| compound | case | theory | remark | result |
|---|---|---|---|---|
| Cl at the (11-21)[1-100] symmetric tilt grain boundary in hcp Ru | substituting for Ru, 1.19 solute atoms per nm² | LAK + Landauer transport | the same calculation in r2SCAN missed its lab check on pure metals' clean boundaries; may not be converged | specific resistance added to the clean boundary's 0.109 fΩ m²; specific resistance 0.507 fΩ m²; mean electron reflection probability 44.3 %; Landauer conductance per area 0.8735 ×10¹⁵ S/m² |
| O at the Σ17 (410)[001] symmetric tilt grain boundary in fcc Cu | interstitial, 1.26 solute atoms per nm² | LAK + Landauer transport | the same calculation in r2SCAN missed its lab check on pure metals' clean boundaries; may not be converged | specific resistance added to the clean boundary's 0.138 fΩ m²; specific resistance 0.271 fΩ m²; mean electron reflection probability 23.5 %; Landauer conductance per area 0.8665 ×10¹⁵ S/m² |
| H-decorated bcc Mo Σ11(332)[1-10] symmetric tilt GB | interstitial, 4.3 solute atoms per nm² | r2SCAN + Landauer transport | this method missed its lab check on pure metals' clean boundaries; may not be converged | specific resistance added to the clean boundary's -0.010 fΩ m²; specific resistance 0.904 fΩ m²; mean electron reflection probability 52.1 %; Landauer conductance per area 0.5763 ×10¹⁵ S/m² |
| N at the Σ7 (321)[-111] symmetric tilt grain boundary in fcc Rh | interstitial, 1.23 solute atoms per nm² | PBEsol + Landauer transport | the same calculation in r2SCAN missed its lab check on pure metals' clean boundaries; may not be converged | specific resistance added to the clean boundary's -0.005 fΩ m²; specific resistance 0.501 fΩ m²; mean electron reflection probability 53.5 %; Landauer conductance per area 1.067 ×10¹⁵ S/m² |
| S substituting for Ni at the Σ5 (210)[001] symmetric tilt grain boundary in CsCl-type NiAl | 5.45 solute atoms per nm² | LAK + Landauer transport | the same calculation in r2SCAN missed its lab check on pure metals' clean boundaries; the solute changed the boundary's structure; may not be converged | specific resistance added to the clean boundary's 1.13 fΩ m²; specific resistance 1.98 fΩ m²; mean electron reflection probability 66.7 %; Landauer conductance per area 0.3369 ×10¹⁵ S/m² |
| interstitial C at the asymmetric 52.2° grain boundary (3 -4 0)/(2 -11 10) (Σ75) in CsCl-type RuAl | site ranked 1 of 125 from the most stable by a learned potential, 0.75 solute atoms per nm² | PBEsol + Landauer transport | the same calculation in r2SCAN missed its lab check on pure metals' clean boundaries | specific resistance added to the clean boundary's 0.168 fΩ m²; specific resistance 1.45 fΩ m²; mean electron reflection probability (incident from the (3 -4 0) grain) 66.3 %; mean electron reflection probability (incident from the (2 -11 10) grain) 66.4 %; Landauer conductance per area 0.4587 ×10¹⁵ S/m² |
| (110) twin boundary in MnP-type NiSi with interstitial carbon | 1.47 solute atoms per nm² | LAK + Landauer transport | the same calculation in r2SCAN missed its lab check on pure metals' clean boundaries | specific resistance added to the clean boundary's 0.46 fΩ m²; specific resistance 1.64 fΩ m²; mean electron reflection probability 49.6 %; Landauer conductance per area 0.3019 ×10¹⁵ S/m² |
| S at the Σ5 (310)[001] symmetric tilt grain boundary in fcc Ir | interstitial, 1.07 solute atoms per nm² | PBEsol + Landauer transport | the same calculation in r2SCAN missed its lab check on pure metals' clean boundaries; may not be converged | specific resistance added to the clean boundary's -0.022 fΩ m²; specific resistance 0.762 fΩ m²; mean electron reflection probability 61.1 %; Landauer conductance per area 0.8011 ×10¹⁵ S/m² |
| Σ11 (113)[1-10] symmetric tilt grain boundary of CaF2-structured CoSi2 with substitutional Ta on Co sites | 1.07 solute atoms per nm² | PBEsol + Landauer transport | the same calculation in r2SCAN missed its lab check on pure metals' clean boundaries; may not be converged | specific resistance added to the clean boundary's 0.35 fΩ m²; specific resistance 2.23 fΩ m²; mean electron reflection probability 64.3 %; Landauer conductance per area 0.2891 ×10¹⁵ S/m² |
| substitutional Cl on Al sites at the θ-CuAl2 (101)[010] symmetric tilt boundary | 1.08 solute atoms per nm² | PBEsol + Landauer transport | the same calculation in r2SCAN missed its lab check on pure metals' clean boundaries; a lower structure of the clean boundary exists; may not be converged | specific resistance added to the clean boundary's 0.067 fΩ m²; specific resistance 0.704 fΩ m²; mean electron reflection probability 41.6 %; Landauer conductance per area 0.5908 ×10¹⁵ S/m² |